gaseous Cu(C2H4), name: (ethylene)copper / ωB97M-V//ωB97X-D3(BJ) / Cu 4s contribution to the orbital from which the electron is removed in vertical ionisation: 87 % / C 2p contribution to the orbital from which the electron is removed in vertical ionisation: 5 % / contribution from outside the free atoms' occupied shells to the orbital emptied by vertical ionisation: 6 % / rms radius of the orbital vacated by ionization without geometry relaxation: 1.9 Å